the Cs + Re system (two neutral atoms in free space) (lowest-energy electronic solution found, vs. two non-interacting atoms) was studied in scalar-relativistic r2SCAN (remark: not checked against measurements; lacks spin-orbit coupling, which matters here), where its interaction energy (2 Å apart) equals 4.464 eV, its interaction energy (2.2 Å apart) equals 1.970 eV, its interaction energy (2.4 Å apart) equals 0.655 eV, its interaction energy (2.6 Å apart) equals -0.022 eV, its interaction energy (2.8 Å apart) equals -0.407 eV and its interaction energy (3 Å apart) equals -0.600 eV.

the Ne + Fe system (two neutral atoms in free space) (lowest-energy electronic solution found, vs. two non-interacting atoms) was studied in scalar-relativistic Hartree-Fock (remark: not checked against measurements), where its interaction energy (1.6 Å apart) equals 3.690 eV, its interaction energy (1.8 Å apart) equals 1.957 eV, its interaction energy (2 Å apart) equals 1.188 eV, its interaction energy (2.2 Å apart) equals 0.761 eV, its interaction energy (2.4 Å apart) equals 0.499 eV and its interaction energy (2.6 Å apart) equals 0.329 eV.

the Na + Te system (two neutral atoms in free space) (lowest-energy electronic solution found, vs. two non-interacting atoms) was studied in scalar-relativistic r2SCAN (remark: not checked against measurements), where its interaction energy (1.3 Å apart) equals 27.98 eV, its interaction energy (1.4 Å apart) equals 19.22 eV, its interaction energy (1.5 Å apart) equals 13.30 eV, its interaction energy (1.6 Å apart) equals 9.129 eV, its interaction energy (1.8 Å apart) equals 3.867 eV and its interaction energy (2 Å apart) equals 0.995 eV.

Within scalar-relativistic Hartree-Fock, the Ti + Y system (two neutral atoms in free space) (lowest-energy electronic solution found, vs. two non-interacting atoms) (remark: not checked against measurements) is found to have an interaction energy (2 Å apart) of 3.657 eV and an interaction energy (2.2 Å apart) of 1.982 eV.

Within scalar-relativistic PBE0, the Cr + Ir system (two neutral atoms in free space) (lowest-energy electronic solution found, vs. two non-interacting atoms) (remark: not checked against measurements; lacks spin-orbit coupling, which matters here) is found to have an interaction energy (1 Å apart) of 135.7 eV, an interaction energy (1.1 Å apart) of 80.27 eV, an interaction energy (1.2 Å apart) of 46.59 eV, an interaction energy (1.3 Å apart) of 26.20 eV, an interaction energy (1.4 Å apart) of 14.05 eV and an interaction energy (1.5 Å apart) of 6.916 eV.

the Cu + Os system (two neutral atoms in free space) (lowest-energy electronic solution found, vs. two non-interacting atoms) was studied in scalar-relativistic CCSD(T) (remark: not checked against measurements; lacks spin-orbit coupling, which matters here), where its interaction energy (1.8 Å apart) equals 2.251 eV, its interaction energy (2 Å apart) equals -0.405 eV and its interaction energy (2.2 Å apart) equals -1.300 eV.

Within scalar-relativistic MP2, the Sc + Ru system (two neutral atoms in free space) (lowest-energy electronic solution found, vs. two non-interacting atoms) (remark: not checked against measurements) is found to have an interaction energy (0.7 Å apart) of 525.4 eV, an interaction energy (0.8 Å apart) of 297.5 eV, an interaction energy (0.9 Å apart) of 171.0 eV, an interaction energy (1 Å apart) of 99.70 eV, an interaction energy (1.1 Å apart) of 57.55 eV and an interaction energy (1.2 Å apart) of 31.59 eV.

Within scalar-relativistic ωB97M-V, the Be + Ca system (two neutral atoms in free space) (lowest-energy electronic solution found, vs. two non-interacting atoms) (remark: not checked against measurements) is found to have an interaction energy (0.07 Å apart) of 10276.0 eV, an interaction energy (0.1 Å apart) of 6096.6 eV, an interaction energy (0.125 Å apart) of 4302.7 eV, an interaction energy (0.15 Å apart) of 3199.5 eV, an interaction energy (0.2 Å apart) of 1948.8 eV and an interaction energy (0.25 Å apart) of 1267.7 eV.

the Ga + Kr system (two neutral atoms in free space) (lowest-energy electronic solution found, vs. two non-interacting atoms) was studied in scalar-relativistic ωB97M-V (remark: not checked against measurements), where its interaction energy (2 Å apart) equals 3.397 eV, its interaction energy (2.2 Å apart) equals 1.763 eV, its interaction energy (2.4 Å apart) equals 0.903 eV, its interaction energy (2.6 Å apart) equals 0.442 eV, its interaction energy (2.8 Å apart) equals 0.197 eV and its interaction energy (3 Å apart) equals 0.069 eV.

Within scalar-relativistic ωB97M-V, an isolated pair of neutral As atoms (lowest electronic state found, relative to the separate atoms) (remark: not checked against measurements) is found to have an interaction energy (0.25 Å apart) of 11020.5 eV, an interaction energy (0.3 Å apart) of 7181.1 eV, an interaction energy (0.35 Å apart) of 4759.4 eV, an interaction energy (0.4 Å apart) of 3309.4 eV, an interaction energy (0.45 Å apart) of 2375.7 eV and an interaction energy (0.5 Å apart) of 1727.2 eV.

Within scalar-relativistic LDA, the O + Bi system (two neutral atoms in free space) (lowest-energy electronic solution found, vs. two non-interacting atoms) (remark: not checked against measurements; lacks spin-orbit coupling, which matters here) is found to have an interaction energy (0.9 Å apart) of 129.8 eV, an interaction energy (1 Å apart) of 80.45 eV, an interaction energy (1.1 Å apart) of 48.50 eV, an interaction energy (1.2 Å apart) of 27.28 eV, an interaction energy (1.3 Å apart) of 13.76 eV and an interaction energy (1.4 Å apart) of 5.313 eV.

the Ne + Te system (two neutral atoms in free space) (lowest-energy electronic solution found, vs. two non-interacting atoms) was studied in scalar-relativistic LDA (remark: not checked against measurements), where its interaction energy (3 Å apart) equals -0.018 eV and its interaction energy (3.25 Å apart) equals -0.032 eV.

the Ca + Os system (two neutral atoms in free space) (lowest-energy electronic solution found, vs. two non-interacting atoms) was studied in scalar-relativistic ωB97M-V (remark: not checked against measurements), where its interaction energy (0.3 Å apart) equals 8651.5 eV, its interaction energy (0.35 Å apart) equals 5790.1 eV, its interaction energy (0.4 Å apart) equals 3980.4 eV, its interaction energy (0.45 Å apart) equals 2793.6 eV, its interaction energy (0.5 Å apart) equals 2009.9 eV and its interaction energy (0.6 Å apart) equals 1111.6 eV.

Within scalar-relativistic PBE0, the O + K system (two neutral atoms in free space) (lowest-energy electronic solution found, vs. two non-interacting atoms) (remark: not checked against measurements) is found to have an interaction energy (0.1 Å apart) of 11202.9 eV, an interaction energy (0.125 Å apart) of 7866.3 eV, an interaction energy (0.15 Å apart) of 5804.5 eV, an interaction energy (0.2 Å apart) of 3428.8 eV, an interaction energy (0.25 Å apart) of 2158.1 eV and an interaction energy (0.3 Å apart) of 1431.2 eV.

Within scalar-relativistic PBE0, the H + Na system (two neutral atoms in free space) (lowest-energy electronic solution found, vs. two non-interacting atoms) (remark: not checked against measurements) is found to have an interaction energy (0.05 Å apart) of 2338.4 eV, an interaction energy (0.07 Å apart) of 1510.3 eV, an interaction energy (0.1 Å apart) of 919.5 eV, an interaction energy (0.125 Å apart) of 656.6 eV, an interaction energy (0.15 Å apart) of 487.7 eV and an interaction energy (0.2 Å apart) of 288.9 eV.

Within scalar-relativistic PBE0, the Mo + Rh system (two neutral atoms in free space) (lowest-energy electronic solution found, vs. two non-interacting atoms) (remark: not checked against measurements) is found to have an interaction energy (1.3 Å apart) of 38.30 eV, an interaction energy (1.4 Å apart) of 21.52 eV, an interaction energy (1.5 Å apart) of 11.37 eV, an interaction energy (1.6 Å apart) of 5.373 eV, an interaction energy (1.8 Å apart) of 0.058 eV and an interaction energy (2 Å apart) of -1.583 eV.